DFT results

Calculations on an O atom (neighbours Zn at 1.94 Å (which has 4 O), Zn at 1.95 Å (4 O), In at 2.03 Å (5 O); 2.83 Å from the defect) at an O vacancy holding one H (charge -1; as H on metal; the missing O was bonded to 1 In, 1 Ga and 1 Zn; nearest metals Zn at 1.6 Å, Ga at 2.0 Å, In at 2.5 Å, Ga at 3.2 Å and Zn at 3.7 Å) in a-InGaZnO<sub>4</sub> (low density, 4.75 g/cc) with r2SCAN meta-GGA (remark: such values missed their lab check; a learned potential made the glass; metals trap two of the electrons, and in HSE06 such forms are almost never as stable as charge +1; the sign means little, as η is near 1) yield a quadrupole coupling C_Q of ¹⁷O of 3.99 MHz and a field-gradient asymmetry η of 0.95.
Calculations on the etch step NF3(g) → F (on 3 Mo) + NF2 (on 1 Mo) (NF3 breaking its N-F bond) on adsorbate-free Mo(110) (1.12 nm² slab cell) with r2SCAN+rVV10 yield a Bader charge of the reacting N atom at the transition state of 0.58 e and a Bader charge of the reacting F atom at the transition state of -0.35 e.
With r2SCAN meta-GGA, we obtain for an O atom (bonded to 1 Ga and 3 Zn; 2.77 Å from the defect) at interstitial H (charge +1; as a hydroxyl; nearest metals Ga at 2.4 Å, Zn at 2.5 Å, Zn at 2.6 Å, Zn at 2.8 Å and Ga at 2.9 Å) in amorphous In-Ga-Zn oxide (In:Ga:Zn = 1:1:2) (remark: not checked against measurements; a learned potential made the glass; without the cell's charged background, about 0.2 eV higher per unit of positive charge; with the core hole its sign may differ) an initial-state O 1s binding-energy shift (relative to its element's mean in the defect-free film) of 0.44 eV and an initial-state O 1s binding-energy shift (relative to the same atom without the defect) of 0.02 eV.
With ωB97M-V//ωB97X-D3(BJ), we obtain for the gas-phase dissociation In(SH)2⁻ → In(SH)⁻ + SH (remark: not checked against measurements) a dissociation energy at 0 K of 3.59 eV.